Y₈SiTe₃Se₃ in R3̄m, No. 166 by HSE06 -> calculated bandgap energy 0.00 eV